Calculated properties

Q: What does one-shot HSE06 on r2SCAN+rVV10 orbitals and geometries give for a polar o-phase (Pca21) HfO2 (010) film with 6 layers of metal ions and vacuum on both sides (polar axis c, 2×1 cell, bare, 2 Gd for Hf and 1 O vacancy per 53 Å² cell, dopants in the middle layers) (remark: not checked against measurements; includes the doped film's leaving its phase)?
A: The E_sol vs. Gd2O3 (bixbyite, consumed) and HfO2 (monoclinic, released) is -0.382 eV per Gd.